Computed values

DD-RSH-CAM run on zinc sulphide (space group P3m1, no. 156) finished: theoretical electronic band gap = 4.14 eV; vs lab value: ZnS (phase not stated): band gap 3.8 eV (n-type)
HISS run on Y-Ni-In compound Y2Ni2In (space group Immm, no. 71) finished: theoretical electronic band gap = 0.00 eV
HSE12 run on Au-Cu compound Au3Cu2 (space group Immm, no. 71) finished: theoretical electronic band gap = 0.00 eV
OFR2 run on Ta-Mo-Ru-Pt compound TaMoRu3Pt3 (space group P-6m2, no. 187) finished: theoretical electronic band gap = 0.00 eV
HSE run on In2Al2PSb3 (space group P3m1, no. 156) finished: theoretical electronic band gap = 0.24 eV
GGA-PBEsol run on Pb6SiO8 (space group F-43m, no. 216) finished: theoretical electronic band gap = 2.11 eV
r²SCAN run on LaTiC (space group Pmmn), on the lattice of LaScC finished: theoretical electronic band gap = 0.00 eV
GGA-PBEsol run on Ba2SiSe5 (space group Cm) finished: theoretical electronic band gap = 0.89 eV
r²SCAN run on CaAu2AgZn2 (space group P-3m1), -1% biaxial strain in the (0001) plane finished: theoretical electronic band gap = 0.00 eV
PBE0 run on HgZn4Se4Te (space group Imm2) finished: theoretical electronic band gap = 1.73 eV
HSE06+D3(BJ) run on Ir2RhP3I5Cl (space group Cm, no. 8) finished: theoretical electronic band gap = 0.77 eV
r2SCAN+rVV10 run on TiWS2Te2 (space group P3m1) finished: theoretical electronic band gap = 0.00 eV